At the DFT-LDA level, AgCuSn in P3m1 (on the lattice of AgCuAl) shows an electronic DOS in a window of about ±0.2 eV centered on the Fermi energy of 0.231 states/eV per atom.